Simulation summary

crystal & system & functional & remark & change in electron barrier height, ΔΦ$_{B}$,n (positive = higher EWF) [eV] \\
\hline
Sc substituting for Al in a stack of amorphous Al$_{2}$O$_{3}$ sandwiched between Mo(110) electrodes, with 6.2 nm⁻² of excess O & 2.4 Å from the electrode's outer plane at interface 1, at a site bonded to 5 O, 8.9×10¹³ per cm² & HSE06 & one site in one model; only its sign was checked against measurements & 0.05 \\
H_i in an Ru(0001)/a-Al$_{2}$O$_{3}$/Ru(0001) stack & 3.4 Å from the electrode's outer plane at interface 1, in the amorphous Al2O3, 10.5×10¹³ per cm² & r²SCAN & one site in one model; only its sign was checked against measurements & -1.00 \\
yttrium on hafnium's site in a stack of monoclinic HfO$_{2}$(010) sandwiched between Mo(110) electrodes & 2.6 Å from the electrode's outer plane at interface 1, at a site bonded to 1 Mo + 5 O, 9.4×10¹³ per cm² & LAK & one site in one model; only its sign was checked against measurements & 0.09 \\